Simulation summary

compound; space group; method; volume per atom [Å³/atom]
Mn2Ni3P3; I4/mmm; r²SCAN; 12.9